First-principles data

formula	space group	system	functional	minimum F-Si distance [Å]	minimum F-W distance [Å]	separation of the fluorine atom from the closest ideal F-neighboring silicon lattice site [Å]	jump length of F [Å]
WSi2 (tungsten disilicide)	I4/mmm, #139	F_i migration, highest TS for 2D diffusion in the (001) plane, F coordination: 2 Si + 1 W	DFT-r2SCAN	1.65	2.14	1.06	1.17